{"compound": "amorphous InGaZnO₄ with a low mass density of 5.24 g cm⁻³", "system": "O atom (bonded to 3 In at 2.05 to 2.16 Å), quenched sample no. 3, free of defects", "method": "LAK on r2SCAN geometries", "remark": "such values missed their lab check; a learned potential made the glass", "oxygen-17 quadrupolar coupling C_Q [MHz]": 4.65}